DFT results

1. petříčekite (CuSe₂): DFT-PBEsol near-Fermi-level density of states (DOS, window half-width ≈ 0.2 eV) 0.472 states/eV per atom
2. tetragonal Sn₄Sr₃BaO₁₂ (P4̄2m): DFT-r2SCAN (remark: doubtful: it includes the strain energy of another functional's geometry) enthalpy of mixing ΔH_mix from the I4/mcm end members SrSnO₃ and BaSnO₃ 8.261 meV per atom
3. ZrO₂, slab cut parallel to the (100) plane, thickness of about 9 Å, with substitution of the outermost Zr by Sn: DFT-PBE CBM depth below vacuum 5.3 eV
4. tetragonal NiPtLaSi₂ (I4mm), (100) facet, 6.3 Å thick: DFT-PBEsol near-Fermi-level density of states (DOS, window half-width ≈ 0.2 eV) 0.812 states/eV per atom